With HISS, we obtain for Si substituting for B in a sheet of UB2O6 (1 in 6) a calculated maximum bandgap in the neighbourhood of the Fermi energy of 2.314 eV, a calculated energy gap between occupied and unoccupied states of 0.774 eV, a net spin magnetisation per cell of 1 μ_B and a largest single-site spin moment (m_max) of 0.693 μ_B.